Calculated properties

- α-cristobalite SiO2(101) surface with 4.9 single silanol groups/nm², reaction O-Si(SiCl3)Cl2* + tBuOH → O-Si(SiCl3)Cl(OtBu)* + HCl (co-reactant's ligand exchange; following O-H* + Si2Cl6 → O-Si(SiCl3)Cl2* + HCl; the grafted Si is bonded to one O of the surface; SiCl3 = trichlorosilyl), 1.63 nm² supercell: r²SCAN+rVV10 top of the slab's occupied states referenced to vacuum before the step -7.78 eV, E_LUMO of the slab vs. vacuum (before the step) -1.76 eV, position of the slab's highest filled level on the vacuum scale following the reaction and release of any volatile product -7.29 eV, vacuum-referenced LUMO level of the slab after the step and desorption of any gaseous product -1.46 eV